Relaxed structures from a DFT study of the etch step (*Ge)(*Si)GeCl2 + Cl(g) → (*Si)GeCl3 + *Ge• (Cl• breaking the Ge-Ge back bond; once the site has reacted with 1 Cl2) on Si0.5Ge0.5(100)-(2×1), with one Cl on each dimer atom

They can include metastable forms and reference structures, such as a clean host or a free molecule. Learned potentials proposed many of the starting structures, and made any amorphous part.

A slab (Cl11Ge28H16Si28, net moment 1 μB), relaxed in r2SCAN+rVV10 with the first 32 atoms held:
83
Lattice="11.0667 0 0 0 11.0667 0 0 0 27.5" pbc="T T F"
H 3.596 0.844 6.008
H 9.13 0.837 6.005
H 4.705 1.918 6.013
H 10.255 1.961 6.027
H 0.814 3.578 6.035
H 6.37 3.603 6.013
H 1.926 4.693 6.019
H 7.489 4.716 6.039
H 9.122 6.337 6.039
H 3.593 6.367 6
H 4.722 7.495 6.027
H 10.248 7.492 6.04
H 0.82 9.111 6.042
H 6.348 9.117 6.04
H 1.931 10.231 6.012
H 7.464 10.232 6.009
Ge 2.767 0 6.954
Ge 8.3 0 6.954
Si 0 2.767 6.954
Ge 5.533 2.767 6.954
Ge 2.767 5.533 6.954
Si 8.3 5.533 6.954
Si 0 8.3 6.954
Si 5.533 8.3 6.954
Si 1.383 1.383 8.337
Ge 6.917 1.383 8.337
Si 4.15 4.15 8.337
Ge 9.683 4.15 8.337
Si 1.383 6.917 8.337
Si 6.917 6.917 8.337
Ge 4.15 9.683 8.337
Ge 9.683 9.683 8.337
Si 2.74 2.767 9.68
Si 0.041 5.517 9.695
Ge 5.535 5.554 9.712
Ge 2.77 8.277 9.741
Si 8.253 8.3 9.682
Si 5.521 11.049 9.71
Ge 0.016 0.044 9.752
Ge 8.325 2.757 9.776
Si 6.937 4.197 11.049
Ge 9.654 6.901 10.996
Ge 4.106 1.334 11.067
Si 1.373 4.111 11.08
Ge 6.851 9.647 11.132
Si 1.42 9.702 11.059
Si 9.714 1.399 11.185
Ge 4.189 6.943 11.234
Ge 0.003 8.348 12.35
Ge 5.535 2.819 12.351
Si 8.264 5.566 12.4
Ge 8.274 0.003 12.515
Si 0.041 2.764 12.524
Ge 2.729 5.486 12.532
Si 2.749 10.973 12.504
Si 5.565 8.311 12.72
Si 1.42 1.317 13.825
Ge 9.693 4.244 13.812
Ge 1.355 6.986 13.832
Si 9.667 9.628 13.771
Ge 6.899 1.5 13.862
Ge 4.208 4.139 13.911
Si 6.996 6.854 13.965
Si 4.202 9.803 14.036
Si 0.002 10.955 15.035
Si 5.11 0.649 15.13
Ge 3.245 2.242 15.098
Ge 7.822 3.381 15.121
Si 6.043 5.044 15.147
Si 10.648 6.022 15.069
Ge 8.939 7.756 15.096
Cl 0.951 9.475 16.114
Ge 3.829 8.74 16.216
Cl 10.053 0.99 16.406
Cl 2.923 6.782 16.425
Cl 5.936 8.39 16.552
Cl 11.039 5.41 16.98
Cl 5.8 0.632 17.06
Cl 2.632 2.676 17.124
Cl 5.623 5.181 17.142
Cl 8.219 3.24 17.248
Cl 8.897 8.294 17.201
Cl 3.349 9.706 18.076

A slab (Cl11Ge28H16Si28, net moment 1 μB), relaxed in r2SCAN+rVV10 with the first 32 atoms held:
83
Lattice="11.0667 0 0 0 11.0667 0 0 0 27.5" pbc="T T F"
H 3.596 0.844 6.008
H 9.13 0.837 6.005
H 4.705 1.918 6.013
H 10.255 1.961 6.027
H 0.814 3.578 6.035
H 6.37 3.603 6.013
H 1.926 4.693 6.019
H 7.489 4.716 6.039
H 9.122 6.337 6.039
H 3.593 6.367 6
H 4.722 7.495 6.027
H 10.248 7.492 6.04
H 0.82 9.111 6.042
H 6.348 9.117 6.04
H 1.931 10.231 6.012
H 7.464 10.232 6.009
Ge 2.767 0 6.954
Ge 8.3 0 6.954
Si 0 2.767 6.954
Ge 5.533 2.767 6.954
Ge 2.767 5.533 6.954
Si 8.3 5.533 6.954
Si 0 8.3 6.954
Si 5.533 8.3 6.954
Si 1.383 1.383 8.337
Ge 6.917 1.383 8.337
Si 4.15 4.15 8.337
Ge 9.683 4.15 8.337
Si 1.383 6.917 8.337
Si 6.917 6.917 8.337
Ge 4.15 9.683 8.337
Ge 9.683 9.683 8.337
Si 2.732 2.79 9.661
Si 0.03 5.536 9.689
Ge 5.534 5.538 9.719
Ge 2.758 8.28 9.729
Si 8.282 8.293 9.705
Si 5.544 11.042 9.705
Ge 11.061 0.041 9.762
Ge 8.323 2.751 9.776
Ge 4.116 1.363 10.996
Si 1.345 4.126 11.053
Si 6.942 4.179 11.064
Ge 9.697 6.912 11.062
Si 1.405 9.692 11.054
Ge 6.895 9.658 11.147
Si 9.691 1.397 11.208
Ge 4.171 6.945 11.211
Ge 5.565 2.746 12.35
Si 8.248 5.572 12.409
Si 2.729 11.051 12.386
Si 11.062 2.819 12.501
Ge 2.723 5.453 12.506
Ge 0.102 8.316 12.467
Ge 8.323 11.043 12.612
Si 5.532 8.337 12.659
Si 1.41 1.39 13.724
Ge 4.209 4.091 13.837
Ge 9.628 4.239 13.855
Si 6.934 6.863 13.925
Si 9.775 9.609 13.892
Si 4.102 9.852 13.884
Ge 6.842 1.419 13.957
Ge 1.402 6.85 14
Si 0.071 0.033 15.068
Ge 3.211 2.25 15.064
Ge 7.721 3.368 15.147
Si 5.967 5.049 15.107
Ge 8.841 7.769 15.124
Si 4.977 0.55 15.173
Si 10.554 5.993 15.184
Ge 3.065 8.198 15.347
Cl 5.187 8.063 16.094
Cl 9.924 1.17 16.243
Cl 1.349 10.249 16.452
Cl 2.488 2.755 17.034
Cl 5.311 5.101 17.047
Cl 5.41 0.215 17.132
Cl 10.817 5.353 17.101
Cl 8.432 8.351 17.164
Cl 7.966 3.185 17.295
Cl 2.338 7.461 17.314
Cl 3.125 9.241 19.16

A slab (Cl11Ge28H16Si28, net moment 1 μB), relaxed in r2SCAN+rVV10 with the first 32 atoms held:
83
Lattice="11.0667 0 0 0 11.0667 0 0 0 27.5" pbc="T T F"
H 3.596 0.844 6.008
H 9.13 0.837 6.006
H 4.704 1.918 6.013
H 10.255 1.961 6.027
H 0.814 3.578 6.035
H 6.37 3.603 6.013
H 1.926 4.693 6.019
H 7.489 4.716 6.039
H 9.122 6.337 6.039
H 3.593 6.368 6
H 4.722 7.494 6.027
H 10.248 7.492 6.04
H 0.82 9.111 6.042
H 6.348 9.117 6.04
H 1.931 10.231 6.012
H 7.464 10.232 6.009
Ge 2.767 0 6.954
Ge 8.3 0 6.954
Si 0 2.767 6.954
Ge 5.533 2.767 6.954
Ge 2.767 5.533 6.954
Si 8.3 5.533 6.954
Si 0 8.3 6.954
Si 5.533 8.3 6.954
Si 1.383 1.383 8.337
Ge 6.917 1.383 8.337
Si 4.15 4.15 8.337
Ge 9.683 4.15 8.337
Si 1.383 6.917 8.337
Si 6.917 6.917 8.337
Ge 4.15 9.683 8.337
Ge 9.683 9.683 8.337
Si 2.74 2.766 9.679
Si 0.042 5.517 9.696
Ge 5.535 5.555 9.711
Ge 2.77 8.277 9.741
Si 8.253 8.299 9.681
Si 5.521 11.048 9.71
Ge 0.017 0.043 9.752
Ge 8.325 2.757 9.776
Si 6.937 4.199 11.048
Ge 9.656 6.903 10.997
Ge 4.106 1.334 11.066
Si 1.375 4.111 11.079
Ge 6.851 9.647 11.131
Si 1.42 9.702 11.06
Si 9.715 1.399 11.185
Ge 4.189 6.942 11.234
Ge 5.534 2.821 12.348
Si 8.266 5.567 12.399
Ge 0.003 8.35 12.353
Ge 8.273 0.002 12.513
Si 0.043 2.764 12.524
Ge 2.729 5.485 12.531
Si 2.751 10.972 12.505
Si 5.566 8.31 12.719
Si 1.422 1.316 13.827
Ge 9.695 4.245 13.811
Ge 1.357 6.987 13.834
Si 9.664 9.632 13.773
Ge 6.899 1.5 13.857
Ge 4.209 4.139 13.911
Si 6.996 6.854 13.964
Si 4.204 9.802 14.036
Si 0.003 10.953 15.038
Si 5.114 0.649 15.129
Ge 3.248 2.241 15.099
Ge 7.824 3.38 15.117
Si 6.044 5.043 15.145
Si 10.65 6.022 15.068
Ge 8.938 7.756 15.097
Cl 0.947 9.455 16.098
Ge 3.828 8.744 16.216
Cl 10.071 0.985 16.423
Cl 2.924 6.79 16.447
Cl 5.933 8.393 16.558
Cl 11.04 5.41 16.98
Cl 5.816 0.635 17.054
Cl 2.639 2.68 17.125
Cl 5.628 5.179 17.141
Cl 8.224 3.239 17.243
Cl 8.894 8.291 17.202
Cl 3.344 9.744 18.056

A slab (Cl11Ge28H16Si28, net moment 1 μB), relaxed in r2SCAN+rVV10 with the first 32 atoms held:
83
Lattice="11.0667 0 0 0 11.0667 0 0 0 27.5" pbc="T T F"
H 3.596 0.844 6.008
H 9.13 0.837 6.005
H 4.705 1.918 6.013
H 10.255 1.961 6.027
H 0.814 3.578 6.035
H 6.37 3.603 6.013
H 1.926 4.693 6.019
H 7.489 4.716 6.039
H 9.122 6.337 6.039
H 3.593 6.367 6
H 4.722 7.495 6.027
H 10.248 7.492 6.04
H 0.82 9.111 6.042
H 6.348 9.117 6.04
H 1.931 10.231 6.012
H 7.464 10.232 6.009
Ge 2.767 0 6.954
Ge 8.3 0 6.954
Si 0 2.767 6.954
Ge 5.533 2.767 6.954
Ge 2.767 5.533 6.954
Si 8.3 5.533 6.954
Si 0 8.3 6.954
Si 5.533 8.3 6.954
Si 1.383 1.383 8.337
Ge 6.917 1.383 8.337
Si 4.15 4.15 8.337
Ge 9.683 4.15 8.337
Si 1.383 6.917 8.337
Si 6.917 6.917 8.337
Ge 4.15 9.683 8.337
Ge 9.683 9.683 8.337
Si 2.731 2.781 9.693
Si 0.053 5.518 9.692
Ge 5.53 5.537 9.719
Ge 2.756 8.271 9.729
Si 8.276 8.293 9.678
Si 5.526 11.062 9.701
Ge 0.006 0.049 9.761
Ge 8.323 2.753 9.774
Ge 9.691 6.902 11.005
Ge 4.103 1.344 11.057
Si 1.368 4.139 11.112
Si 6.928 4.167 11.061
Si 1.419 9.699 11.051
Ge 6.899 9.68 11.089
Si 9.713 1.422 11.204
Ge 4.142 6.914 11.218
Ge 5.503 2.814 12.386
Si 8.306 5.527 12.362
Ge 0.008 8.373 12.385
Ge 8.276 0.032 12.542
Si 2.778 10.941 12.469
Si 0.039 2.787 12.553
Ge 2.693 5.497 12.629
Si 5.571 8.317 12.56
Si 1.446 1.301 13.785
Si 6.972 6.861 13.763
Si 9.675 9.655 13.799
Ge 6.802 1.434 13.904
Ge 9.633 4.213 13.896
Si 4.19 9.638 13.947
Ge 4.191 4.118 14.005
Ge 1.197 6.96 13.978
Ge 8.748 7.836 15.049
Si 11.044 11.053 15.049
Ge 3.26 2.136 15.134
Ge 7.692 3.353 15.139
Si 6.068 5.16 15.089
Si 5.042 0.431 15.158
Si 10.427 6.056 15.202
Ge 2.911 8.046 15.408
Cl 9.941 1.223 16.232
Cl 2.948 5.813 16.199
Cl 0.972 9.885 16.435
Cl 6 5.857 17.006
Cl 8.246 8.576 17.016
Cl 5.699 0.198 17.076
Cl 2.601 2.462 17.157
Cl 10.74 5.616 17.162
Cl 7.875 3.142 17.291
Cl 3.611 8.669 17.357
Cl 2.868 5.576 18.893

A slab (Cl11Ge28H16Si28, net moment 1 μB), relaxed in r2SCAN+rVV10 with the first 32 atoms held:
83
Lattice="11.0667 0 0 0 11.0667 0 0 0 27.5" pbc="T T F"
H 3.596 0.844 6.008
H 9.13 0.837 6.005
H 4.705 1.918 6.013
H 10.255 1.961 6.027
H 0.814 3.578 6.035
H 6.37 3.603 6.013
H 1.926 4.693 6.019
H 7.489 4.716 6.039
H 9.122 6.337 6.039
H 3.593 6.367 6
H 4.722 7.495 6.027
H 10.248 7.492 6.04
H 0.82 9.111 6.042
H 6.348 9.117 6.04
H 1.931 10.231 6.012
H 7.464 10.232 6.009
Ge 2.767 0 6.954
Ge 8.3 0 6.954
Si 0 2.767 6.954
Ge 5.533 2.767 6.954
Ge 2.767 5.533 6.954
Si 8.3 5.533 6.954
Si 0 8.3 6.954
Si 5.533 8.3 6.954
Si 1.383 1.383 8.337
Ge 6.917 1.383 8.337
Si 4.15 4.15 8.337
Ge 9.683 4.15 8.337
Si 1.383 6.917 8.337
Si 6.917 6.917 8.337
Ge 4.15 9.683 8.337
Ge 9.683 9.683 8.337
Si 5.517 -0.001 9.699
Si 2.724 2.8 9.695
Si 0.053 5.505 9.721
Ge 5.533 5.535 9.713
Ge 2.745 8.277 9.736
Si 8.284 8.285 9.662
Ge 0.013 0.048 9.76
Ge 8.334 2.745 9.777
Ge 4.1 1.375 11.042
Si 6.935 4.166 11.047
Ge 9.673 6.903 11.013
Si 1.41 9.705 11.069
Ge 6.905 9.666 11.051
Si 9.737 1.42 11.208
Si 1.367 4.115 11.172
Ge 4.139 6.907 11.203
Ge 5.498 2.845 12.379
Si 8.31 5.497 12.373
Ge 11.013 8.406 12.395
Si 2.803 10.971 12.447
Ge 8.254 0.043 12.492
Si 5.616 8.272 12.517
Si 0.08 2.699 12.643
Ge 2.685 5.541 12.661
Si 6.936 6.783 13.784
Si 4.332 9.735 13.805
Si 9.567 9.672 13.813
Si 1.458 1.136 13.935
Ge 6.852 1.485 13.861
Ge 9.703 4.231 13.9
Ge 4.158 4.105 14.002
Ge 1.234 7.097 13.971
Ge 8.683 7.794 15.04
Si 5.138 0.466 15.128
Ge 7.763 3.362 15.13
Si 6.034 5.077 15.134
Ge 3.299 2.118 15.166
Si 10.486 6.115 15.189
Ge 2.853 8.513 15.229
Si 10.967 10.874 15.226
Cl 10.228 1.353 16.324
Cl 3.327 6.951 16.611
Cl 11.063 9.351 16.656
Cl 2.831 10.211 16.677
Cl 5.948 0.092 16.966
Cl 7.917 8.296 16.995
Cl 5.912 5.481 17.127
Cl 10.839 5.607 17.136
Cl 2.793 2.674 17.182
Cl 7.976 3.066 17.266
Cl 1.874 5.288 19.355
